When a Ni atom occupying a Ti lattice site (Ni_Ti) in anatase TiO₂ (charge -2, spin 1, about D2d symmetry, nucleus: Ni with 6 O at 2.01 to 2.09 Å, part of the defect and with the most spin) is calculated with r²SCAN on HSE06 geometries (remark: not checked against measurements), the eQV_zz/h for ⁶¹Ni is 3.26 MHz.